First-principles data

compound; symmetry; case; method; Seebeck coefficient at 300 K and a carrier concentration of 1e+18 cm⁻³ [μV/K]; Seebeck coefficient at 300 K and a carrier concentration of 1e+19 cm⁻³ [μV/K]; Seebeck coefficient at 300 K and a carrier concentration of 1e+20 cm⁻³ [μV/K]; Seebeck coefficient at 300 K and a carrier concentration of 1e+21 cm⁻³ [μV/K]
AlSb; No. 136; holes; HSE06 + spin-orbit coupling; 369; 193; 90; 28